KAuCdS2 in P2/c by HSE06 → calculated electronic band gap 2.99 eV
SrFe2Se4 in I4/m, +0.8% biaxial strain in the (001) plane by HSE06 → calculated electronic band gap 0.00 eV
VMoS2Se2 in R3m, -1.6% biaxial strain in the (0001) plane by r2SCAN+D3(BJ) → calculated electronic band gap 0.00 eV
Nb2Pt in I4/mcm by PBEsol+DMFT → calculated electronic band gap 0.00 eV [measured: Nb2Pt (P42/mnm): band gap 0 eV (a metal, no gap)]
Ca4CoNi3Ga8 in Cm by HSEsol → calculated electronic band gap 0.00 eV
CaSbAsO6 in P-31m by mBJ → calculated electronic band gap 4.72 eV
LaPtPd2Ga2 in Cmmm, -3.6% biaxial strain in the (010) plane by LAK → calculated electronic band gap 0.00 eV
Ta8Co2AlGa in P422, -3% biaxial strain in the (001) plane, other dimensions held by r2SCAN+rVV10+SOC → calculated electronic band gap 0.00 eV
Mg4S2I3Br in Cm by rVV10 → calculated electronic band gap 2.29 eV
C5FeO5 in C2/c, at 3 GPa by PBEsol → calculated electronic band gap 3.44 eV
Sr6TaO8 in Fm-3m, -2% biaxial strain in the (001) plane by HSE06 → calculated electronic band gap 0.00 eV
NaHgSe in C2/m, +2% uniaxial strain along [001] by B3PW91 → calculated electronic band gap 2.35 eV
HfZr5GaSb2 in Amm2, -2% biaxial strain in the (001) plane by PBEsol → calculated electronic band gap 0.00 eV
LaRhNiSnSb in P4/nmm, -1% biaxial strain in the (100) plane by r²SCAN → calculated electronic band gap 0.00 eV
Sr2Ca2Mg2P2BiSb in Cm by HSE12 → calculated electronic band gap 1.53 eV
SnReTe4 in C2/m by r²SCAN → calculated electronic band gap 0.00 eV